Task: estimate the r2SCAN result for hexagonal AgZn3 (P-6m2).
Answer: λ at the reflectance dip 490 nm and R_min at the reflectivity dip 71 %